Simulation summary

With PBEsol, we obtain for VFeSb (space group F-43m) an electron band mass of 0.51 m₀.
With PET-OMAD-S+D3(BJ) (machine-learned potential), we obtain for SnSi5C6 (space group P31m) a softest optical mode frequency at q = 0 (negative if unstable) of 189.9 cm^-1.